Computed values

cubic Al2Pt (space group Fm-3m), fluorite-type structure, in shear on (111) along [-1-12], other stresses relaxed | DFT (r2SCAN) (remark: past the first instability in r2SCAN) | relative volume change at 10.5% shear strain -0.2 % | relative volume change at 11.8% shear strain -0.3 % | relative volume change at 12.9% shear strain -0.4 % | relative volume change at 14% shear strain -0.5 % | relative volume change at 17.5% shear strain -1.1 %
Ru(0001), with a quarter layer of O in hcp hollows (2×2), surface Ru atom (bonded to H and 9 Ru, and to Si of the adsorbate; 1.1 Å below the adsorbate-free surface's top heavy atom) beside reacted SiH3(NEt2) (split into C4H11NSi (on O and Ru) and 2 × H (on Ru)), coverage 0.99 per nm² | r²SCAN ΔSCF on r²SCAN+rVV10 geometries (remark: its lab check passed, but had no case like this; other products may be lower) | BE(Ru 3d5/2) relative to the Fermi edge with single-line experimental calibration 279.66 eV | Ru 3d5/2 binding energy shift relative to the substrate peak -0.33 eV | Ru 3d5/2 initial-state shift vs. the substrate line -0.49 eV | ΔBE_final(Ru 3d5/2) vs. substrate peak 0.16 eV
β-Ga2O3 (space group C2/m), Al on Ga's site next to Be on Ga's site, charge +1, spin 1, on the Ga site with 4 O at a mean 1.84 Å and the Ga site with 6 O at a mean 2.00 Å, about C1 symmetry, nucleus: O with 1 Be at 1.80 Å and 2 Ga at 2.16 to 2.18 Å, with the most spin | r²SCAN on HSE06 geometries (remark: in a test radical the isotropic part was over 25% off the all-electron value) | ¹⁷O Fermi contact term -52.8 MHz | ¹⁷O anisotropic hfi parameter (A∥ − a)/2 -60.6 MHz
bare α-quartz SiO2(0001), closed by siloxane bridges, C atom (in C9H24HfN3; bonded to 2 H, N and C; one of 3 alike) of the adsorbed product of the step Hf(NEtMe)4 → Hf(NEtMe)3* + NEtMe*, coverage 0.70 per nm² | r²SCAN on r²SCAN+rVV10 geometries (remark: the product may have lower forms) | Q_Bader of C (ground state) 0.41 e | atoms-in-molecules (AIM) charge on C with the core vacancy present and its charge counted -0.74 e | core-hole-induced increase in the adsorbate's Bader electron count (overestimates CT) 0.08 | full span of initial-state C 1s XPS shifts within the set of like atoms (highest − lowest) 0.29 eV
zinc-blende InP (space group F-43m), C on P's site next to a vacancy of P, charge +2 | DFT (r2SCAN) | Bader charge on a single In atom at 5.0 Å from the defect centre 0.76 e | mean Bader charge on 4 P atoms at 5.4 Å from the defect centre -0.82 e | mean Bader charge on 3 P atoms at 5.6 Å from the defect centre -0.81 e | Bader charge on a single P atom at 6.2 Å from the defect centre -0.82 e | Bader charge on a single P atom at 6.4 Å from the defect centre -0.81 e
H-terminated Si0.5Ge0.5(100)-(2×1) with one H per dimer atom, etch step (*Ge)(*GeH)(*Si)SiH → the surface without it + SiH2(g) (SiH2 leaving, with its neighbour's H), at the Si that starts bonded to H at 1.49, Si at 2.36, Ge at 2.40 and Ge at 2.45 Å, whose 2.40 Å bond breaks, whose 2.36 Å bond breaks, whose 2.45 Å bond breaks, 1.22 nm² cell | r²SCAN+rVV10 (remark: this method missed its lab check on barriers; for the first to leave a perfect terrace; one random arrangement of the alloy; other bonds change too; the products lie above the transition state; the saddle covers only part of the step) | overall energy barrier (largest increase from any state to a subsequent one, including desorption) 5.78 eV
amorphous In-Ga oxide (In:Ga = 1:2), Ga atom (bonded to 6 O; to 5 O without the defect; 2.49 Å from the defect) at interstitial H (charge -1; as a hydroxyl; nearest metals Ga at 2.5 Å, Ga at 2.5 Å, Ga at 2.5 Å, Ga at 2.6 Å and In at 2.8 Å) | LAK on r²SCAN geometries (remark: such values missed their lab check; a learned potential made the glass; metals trap two of the electrons, and in HSE06 such forms are almost never as stable as charge +1; includes a lasting rearrangement of the glass) | NQCC C_Q for Ga-71 -19.5 MHz
m-ZrO2(-111) fluorinated to 18.0 F per nm², reaction Zr(py)* + 4 F* → Zr vacancy + ZrF4(py)(g) (py = pyridine) at a top Zr atom (originally bonded to 6 F; already out on the surface, 6.4 Å from its lattice site), in a rebuilt form of the surface, 1.33 nm² cell | ωB97M-V//r²SCAN+rVV10 (remark: not checked against measurements; includes a rearrangement of the surface; the surface has many rebuilt forms, and lower ones may exist; the surface is metastable, as it has a lower form) | etch product desorption energy 3.23 eV
the reaction Mo(acac)3* → Mo(acac)2* + acac* on Mo(110) precovered with 4.6 CH3 per nm², 1.75 nm² cell, acac: acetylacetonate | harmonic transition-state theory on r²SCAN+rVV10//rev-vdW-DF2 (remark: the same calculation in rev-vdW-DF2 missed its lab check on clean surfaces' barriers; any barrier to entering the layer is left out; may be too fast, as any rise to the separated fragments isn't counted) | log10 of the reactive uptake coefficient at 300 °C, excluding site blocking by the layer 0.0
a-InGaZnO4 terminated by OH at an areal density of 6.9 nm⁻², band of the Si-H stretch of SiH2 bonded to N and O (the lower in wavenumber of 2 such; one mode per cell) at the reacting site before the step O-H* + O-SiH2(NHtBu)* → (O)2SiH2* + tBuNH2 (earlier: SiH2(NHtBu)2 binds at O-H and loses NHtBu as tBuNH2), 1.2 nm² cell | rev-vdW-DF2 (remark: such values missed their lab check in r2SCAN+rVV10; one small patch, and a learned potential made the glass) | ω_harm 2105 cm⁻¹
α-Al2O3 (space group R-3c), C on the O site complexed with N on the O site (C(O)–N(O)), in its lowest form at each charge | DFT (r2SCAN) (remark: the supercell may bias an open shell's anisotropy; not checked against measurements) | lowest eigenvalue of the elastic dipole tensor in charge state 0 (positive for lattice expansion) 0.2 eV | intermediate eigenvalue of the elastic dipole tensor in charge state 0 (positive for lattice expansion) 11.6 eV | largest eigenvalue of the defect force-dipole tensor at charge 0 (positive when the defect expands the lattice) 20.3 eV
otherwise bare GaAs(110), reaction CH3* + H* → CH4(g) (recombinative desorption) at two top atoms that face each other across a trough (Ga-CH3 and As-H), 1.35 nm² cell | r²SCAN+rVV10 | R(C-H) in the transition-state geometry, new bond 1.54 Å | TS bond length of the Ga–C bond that is cleaved 2.17 Å | TS bond length of the As–H bond that is cleaved 1.79 Å | lower bound on the TS imaginary frequency 1219 cm⁻¹
Al2O3 on GaN(0001), Ga atom (bonded to 1 O at 1.91 Å and 3 N at 1.95 to 1.97 Å; 5.2 Å from the defect's centre; 0.8 Å into the GaN from the interface at the Ga face (0001) of GaN) at a Ga vacancy (charge +3; 6.1 Å into the GaN from the interface at the Ga face (0001) of GaN) in a stack | r²SCAN ΔSCF on HSE06 geometries (remark: atoms' shifts narrowly missed their lab check; one small model of the interface; the glass has partly ordered; atoms move off their sites) | shift in the gallium 2p core-electron binding energy from its mean inside the pristine GaN 1.33 eV
CH3CH(CH3)NC(CH2)NCH(CH3)CH3* dissociation to CH3CH(CH3)NC(CH)NCH(CH3)CH3* + H* on the CoSi2(110) surface exposing both Co and Si | r²SCAN+rVV10//rev-vdW-DF2 (remark: the same calculation in rev-vdW-DF2 missed its lab check) | energy barrier for the surface reaction from the adsorbed initial state 0.70 eV
AlN, Ge on the Al site complexed with Zr on the Al site (Ge(Al)–Zr(Al)), charge +1, spin 1/2, about Cs symmetry, nucleus: Al with 4 N at 1.85 to 1.90 Å, 3.2 Å from the atom with the most spin, mean of 2 alike | DD-PBE0 on HSE06 geometries (remark: this charge is never the stable one; the isotropic part lacks core polarization) | isotropic hyperfine parameter a for ²⁷Al 11.1 MHz | ²⁷Al anisotropic hyperfine constant b (A∥ = a + 2b) 1.00 MHz
Si vacancy near the interface of HfO2/SiO2 on (110)-oriented Si, 6.5 Å into the Si from interface 1, the upper (110) face of Si against SiO2, at a site bonded to 4 Si | HISS (remark: one site in one model; one charge is only metastable; a nearby site is lower; a lower state of another sort isn't counted; the same calculation in HSE06 missed its lab check) | ε(+2/+1) − E_VBM, Si -0.12 eV
P21/c ZrO2 with 12.5% of the cations replaced by Al, charge-balanced by O vacancies at 3.12% site concentration, clamped to the polar phase's (111) plane at +2% biaxial strain, in its own lowest orientation, one quasi-random Zr28Al4O62 cell | DFT (PBEsol) (remark: not checked against measurements) | shortest edge length of the pseudo-cubic unit cell 4.917 Å | intermediate-length cell edge in the pseudocubic setting 5.121 Å | longest pseudocubic lattice parameter 5.322 Å
reactant complex of the gas-phase ligand exchange W((CH3)3CN)2(N(CH3)2)2 + BH3 → WH((CH3)3CN)2(N(CH3)2) + BH2N(CH3)2, singlet | ωB97X-D3(BJ) | B-N internuclear distance for the bond formed in going from reactants to products 1.56 Å | MBO(B–N) for the bond formed during the reaction 0.87
monoclinic HfO2 (space group P21/c), Ca on Hf's site next to interstitial Cu, charge -3 | DFT (r2SCAN) (remark: such values missed their lab check) | initial-state O 1s BE shift vs. pristine bulk (one atom at 3.2 Å from the defect center, lower-valued of 2 distinct environments there) -0.81 eV | initial-state ΔEB(O 1s) w.r.t. perfect crystal (one atom at r = 3.2 Å from defect center, higher-valued of 2 site types at this r) -0.56 eV | ΔEB(O 1s) w.r.t. perfect bulk (initial-state approx., 1 atom, 3.4 Å from defect center) -0.92 eV | ΔEB(O 1s) w.r.t. perfect bulk (initial-state approx., 1 atom, 3.6 Å from defect center) -0.62 eV | ΔEB(O 1s) w.r.t. perfect bulk (initial-state approx., 1 atom, 4.1 Å from defect center) -0.81 eV
amorphous Al2O3/amorphous SiO2 heterostructure, Al atom (bonded to 4 O at 1.75 to 1.91 Å; 3.1 Å from the defect's centre; 1.8 Å into the amorphous Al2O3 from the interface) at an O vacancy with added 2 H (charge +4; 2.0 Å into the amorphous Al2O3 from the interface) in a stack | r²SCAN ΔSCF on HSE06 geometries (remark: atoms' shifts narrowly missed their lab check; one small model of the interface; includes a wider rearrangement of the stack; an unsure alignment; atoms move off their sites; the passivant doesn't stay bonded at the defect; the frozen core made Al's shifts 12% off in test molecules) | aluminum 2p binding energy minus its average over the interior of the amorphous Al2O3 lacking the defect 2.90 eV
interfacial Sn in the Rh(111)/Ti-TiN(111) coincidence interface (Ti-terminated TiN), one solute atom per 1.00 nm², matched at 16:13 surface cells, rotated by 13.9°, TiN strained by -0.4% and -0.4% | DFT (r2SCAN) (remark: not checked against measurements; an idealized interface, with no sites tried inside the TiN; the conductor would break within itself first) | E_seg^FS, solute from a bulk substitutional site in Rh to the TiN fracture surface (negative = binding) -0.22 eV
reaction TiCpCl3* → TiCpCl2* + Cl* on Si-terminated C54-TiSi2(111) precovered with 3.7 N(CH3)2 per nm², 1.36 nm² cell | harmonic transition-state theory on optB88-vdW//rev-vdW-DF2 (remark: the same calculation in rev-vdW-DF2 missed its lab check on clean surfaces' barriers; the layer rearranges into a higher form than its reference, and a lower one may exist; may be too fast, as any rise to the separated fragments isn't counted) | log10 of the rate constant of the forward reaction in s⁻¹ at 200 °C -0.5 | log10 of the rate constant of the forward reaction in s⁻¹ at 300 °C 1.8 | log10 of the rate constant of the forward reaction in s⁻¹ at 400 °C 3.5 | log10 of the reactive uptake coefficient at 300 °C, excluding site blocking by the layer -7.7
amorphous In-Ga-Zn oxide (In:Ga:Zn = 5:1:6), In atom (with a share of the trapped electrons; neighbours O at 2.11, 2.16, 2.22, 2.34 and 2.42 Å; nearest metal In at 2.90 Å; 2.87 Å from the defect) at interstitial H (charge -1; as a hydroxyl; nearest metals Zn at 2.3 Å, Zn at 2.4 Å, Zn at 2.5 Å, In at 2.9 Å and Zn at 2.9 Å) | LAK on r²SCAN geometries (remark: such values missed their lab check, which had only other elements; a learned potential made the glass; it may ionize in a larger cell; metals trap two of the electrons, and in HSE06 such forms are almost never as stable as charge +1; includes a lasting rearrangement of the glass) | nuclear quadrupole interaction constant C_Q(¹¹⁵In) 190 MHz | electric field gradient asymmetry parameter 0.61
reaction H2* → 2 H* on Si-terminated NiSi2(111) precovered with 7.8 H per nm², 1.15 nm² cell | rev-vdW-DF2 (remark: not checked against measurements) | reaction energy with each species adsorbed separately 0.22 eV
NH3* dissociation into NH2* + H* on the Ir(211) surface at an acac coverage of 1.6 nm⁻², 1.82 nm² cell, acac: acetylacetonate | RPBE//rev-vdW-DF2 (remark: the layer has a lower arrangement that the search missed; counts from the reactant's rearranged layer; the search may have missed a lower arrangement of the layer; any barrier to entering the layer is left out) | saddle-point energy with respect to the gaseous reactant 0.30 eV
O vacancy near the interface of SiO2 on polar Al0.25Ga0.75N surfaces, 5.9 Å into the amorphous SiO2 from interface 1, the metal face, (0001), of Al0.25Ga0.75N against SiO2, total charge 0, reaction: among the atoms of Si-Si + a free H atom, a step that forms Si-H | r²SCAN+rVV10 (remark: one path at one site in one model; a more direct path may be much lower; the start was held apart, and is no minimum; a doubtful saddle; no saddle lies above both ends; not checked against measurements) | activation barrier in the forward direction 0.00 eV
GaAl3P4 (space group P-43m), Re on Ga's site, an ordered alloy | r²SCAN with HSE06 band edges | E_ZPL (electron capture, initial charge +1) 1.37 eV | relaxation energy E_rel (electron capture, initial charge +1) 0.12 eV | emission FWHM at room temperature for electron capture in charge state +1 0.19 eV
aqueous conversion of [Ce(H2PO4)2(H2O)6]⁺ (square antiprismatic, doublet, ligand bound by 2 phosphoryl O, protonated at phosphoryl O ×4) to [Ce(H2PO4)2(H2O)7]⁺ (tricapped trigonal prismatic, doublet, ligand bound by 2 phosphoryl O, protonated at phosphoryl O ×4), balanced by liquid water; ligand, in any protonation state: phosphate | LC-ωPBE-D3(BJ)/SMD//B3LYP-D4 with no outer waters (remark: not checked against measurements) | Gibbs energy change under standard-state conditions at 25 °C 11.7 kJ/mol
splitting of the silicon–bromine bond of Si(SiH3)3–Br (a cluster mimicking silicon etched with a halogen) by HF2⁻ in water, 3 further explicit waters, etchant at 1 mol/L, associative path | ωB97M-V/SMD//B3LYP-D4 (remark: this method missed its lab check; the change with temperature is unreliable; rough, as its top isn't a saddle) | largest free energy barrier at 80 °C measured from the reactants or any preceding minimum 25.8 kJ/mol | log10 of the reaction rate per bond in 1/s from the Eyring equation at 80 °C with 1 M etchant 9.0
amorphous In-Ga-O with In:Ga = 3:1, Ga atom (with a share of the trapped electrons; neighbours O at 1.89, 1.91, 2.05 and 2.10 Å; nearest metal In at 3.05 Å; 1.62 Å from the defect) at an O vacancy (charge 0; the missing O was bonded to 3 In and 1 Ga; nearest metals Ga at 1.6 Å, In at 2.0 Å, In at 2.3 Å, In at 2.7 Å and Ga at 3.4 Å) | DFT (r2SCAN) (remark: a learned potential made the glass; it may ionize in a larger cell) | gain ΔNs in sphere-integrated s-state occupation, referenced to the same atom in the defect-free system 0.07
h-BN, Be on the B site complexed with a missing N atom (Be(B)–v(N)), at the measured lattice, charge +1, spin 1/2, about Cs symmetry, nucleus: N with 3 B at 1.38 to 1.48 Å, 1.38 Å from the atom with the most spin, mean of 2 alike, the higher in isotropic coupling's size of 2 such | DD-PBE0 on HSE06 geometries (remark: this charge is never the stable one; the sign means little, as η is near 1) | CQ(¹⁴N) 0.55 MHz
the reaction SiC(CH3)(NCH3)2* → Me-amd* + Si* on Ni/Si-terminated NiSi(010) (axes b < a < c), Me-amd: N,N'-dimethylacetamidinate | r²SCAN+rVV10//rev-vdW-DF2 (remark: not checked against measurements; the surface itself rearranges; a pose that displaces a surface atom is lower) | reaction energy with each species adsorbed separately -1.14 eV